Computed values

When the reaction RuCp2* + O* → Ru(Cp)* + cyclo[CH(O)CHCHCHCH]* on Ru(0001) is calculated with optB88-vdW//rev-vdW-DF2 (remark: the same calculation in rev-vdW-DF2 missed its lab check; the path may rise further; only an estimate, as no saddle converged), the Ea relative to separately adsorbed reactants is 1.29 eV. When a free-standing 1.2 nm thick (111) film of Co (Fm-3m) (6 atomic layers, 300 K, current along [1-21]) is calculated with DFT-PBEsol (remark: not checked against measurements), the Sharvin conductance per unit width with EF shifted by -0.2 eV is 18.9 G₀/nm, the Sharvin conductance per unit width with EF shifted by -0.1 eV is 16.8 G₀/nm, the Sharvin conductance per unit width with EF shifted by +0.1 eV is 20.3 G₀/nm and the Sharvin conductance per unit width with EF shifted by +0.2 eV is 21.2 G₀/nm. When δ-AuSn (P63/mmc) is calculated with RPBE (remark: not checked against measurements), the squared Drude plasma frequency (ħω_p)² along a is 53.2 eV² and the (ħω_p,c)² is 42.9 eV². When a free pair of neutral lutetium and osmium atoms (lowest electronic state found, the interaction energy over the bare nuclei's repulsion) is calculated with scalar-relativistic r2SCAN (remark: not checked against measurements; lacks spin-orbit coupling, which matters here), the screening function φ(1.1 Å) is 0.00217, the screening function φ(1.2 Å) is 0.00141, the screening function φ(1.3 Å) is 0.000894, the screening function φ(1.4 Å) is 0.000545, the screening function φ(1.5 Å) is 0.000311 and the screening function φ(1.6 Å) is 0.000157. When an extra Fe atom in amorphous SiO2 (charge 0, mean over cells' lowest sites) is calculated with r2SCAN+rVV10 on r2SCAN geometries (remark: not checked against measurements; a learned potential made the glass), the solution energy relative to bulk Fe is 3.16 eV and the incorporation energy relative to an isolated Fe atom is -1.72 eV. When the initial uptake of RuO4 after the inhibitor butanethiol (100 Pa; a layer with a one-molecule gap in each cell wherever it stays) on bare Cu(111) vs. methylated a-SiO2 as a SiOCH model (2.8 nm⁻² Si-CH3, 1.4 nm⁻² OH) (precursor at 10 Pa) is calculated with transition-state theory on rev-vdW-DF2//r2SCAN+rVV10 (no better than guessing on published processes) (remark: this method missed its lab check on sticking probabilities; first steps on ideal surfaces, not a film's selectivity; one patch of a glass that a learned potential made; the slab may have a lower form; this approach missed its lab check on selectivity; uptake on Cu(111) may be too high; uptake on SiOCH may be too low), the orders of magnitude by which uptake on Cu(111) is faster than on SiOCH at 150 °C is 13.8 and the orders of magnitude by which uptake on Cu(111) is faster than on SiOCH at 250 °C is 11.9. When the reaction Hf(NMe2)4 → HfC8H24N4(H)* (in which the surface's O-H bond parts, with what it took from the surface in brackets; Hf(NMe2)4 = tetrakis(dimethylamido)hafnium) at a full inhibitor layer of benzenethiol (bound by PhSH + OH* → C6H5S* + H2O; 4.2 per nm²), less one molecule per cell, on amorphous HfO2 with 6.7 OH per nm² (1.19 nm² cell) is calculated with r2SCAN+rVV10 (remark: not checked against measurements; one patch of a glass that a learned potential made), the reaction energy before product desorption, relative to the separated reactants is -1.73 eV. When an In atom (bonded to 5 O at 2.03 to 2.30 Å) in InGaZnO4 (amorphous, low density, 4.75 g/cm³) (defect-free, quenched sample 8) is calculated with LAK on r2SCAN geometries (remark: such values missed their lab check, which had only other elements; a learned potential made the glass), the nuclear quadrupole interaction constant C_Q(¹¹⁵In) is -175 MHz. We ran scalar-relativistic r2SCAN on a free pair of neutral indium and hafnium atoms (lowest electronic state found, the interaction energy over the bare nuclei's repulsion) (remark: not checked against measurements) and found that its screening function φ(0.4 Å) is 0.0620, its screening function φ(0.45 Å) is 0.0481, its screening function φ(0.5 Å) is 0.0377, its screening function φ(0.6 Å) is 0.0244, its screening function φ(0.7 Å) is 0.0163 and its screening function φ(0.8 Å) is 0.0109. When Si(CH3)(N(C(CH3)(NCH3))(CH3)) adsorbed on Ni(111) is calculated with rev-vdW-DF2, the shortest interfacial N–Ni bond, adsorbate N to surface Ni is 1.95 Å, the shortest interfacial Si–Ni bond, adsorbate Si to surface Ni is 2.16 Å, the longest C–N bond in the adsorbed species is 1.48 Å, the carbon–carbon bond length in the adsorbate is 1.50 Å, the N–Si bond distance in the adsorbate is 1.92 Å and the Si–C bond distance in the adsorbate is 1.89 Å. When a gadolinium dopant on a niobium site in ζ-Nb2O5 is calculated with DFT-r2SCAN, the nearest-neighbour Gd–O distance, charge state 0 is 2.12 Å, the distance of the Gd atom from the lattice site, charge 0 is 0.35 Å, the nearest-neighbour Gd–O distance, charge state -2 is 2.13 Å and the distance of the Gd atom from the lattice site, charge -2 is 0.11 Å. When the Ti-S pair (Ti on Al's site and S off-centre on a vacant Al site) in Al (Fm-3m) (108-site supercell, 4.29 Å apart, on lattice sites 3.99 Å apart, sharing no host neighbours, S beside 3 Al) is calculated with RPBE on rescaled r2SCAN geometries (remark: the same calculation in r2SCAN missed its lab check on indium's pairs in Cu and Ag; takes r2SCAN's k-mesh correction, which is too large for this functional; may include binding to the vacancy beside S; the interaction reaches far, so further shells and periodic images may matter), the binding energy of the complex (positive if association is favoured) is 0.183 eV. We ran r2SCAN+rVV10 on indium-doped HfO2, monoclinic P21/c polymorph, 18.8% cation-site substitution, 4.69% of O sites vacant as compensation (stress-free, one quasi-random Hf26In6O61 cell) (remark: not checked against measurements) and found that its ΔE vs. Pca2_1 is -35.7 meV per formula unit. When ScCuGe (P-62m) (r2SCAN structure) is calculated with DFT-HSE06, the average carrier speed at the Fermi level is 4.68 ×10⁵ m/s. When a Si atom (bonded to 1 H at 1.49 Å and 3 Si at 2.33 to 2.35 Å; 0.7 Å into the Si from the Si/SiO2 interface at the channel's upper face) in a stack of (110) silicon with HfO2 over an interlayer of SiO2 is calculated with HSE06 ΔSCF (remark: atoms' shifts narrowly missed their lab check; one small model of the interface; the frozen core made Si's shifts 12% too large in test molecules), the ΔBE(Si 2p) vs. the mean in the Si interior is -0.02 eV. We ran r2SCAN+rVV10 on Re on Zr's site in free-standing monolayer ZrNCl (β) (remark: a further charge may be stable) and found that its preferred charge state when the Fermi level lies at the middle of the band gap is 1 e.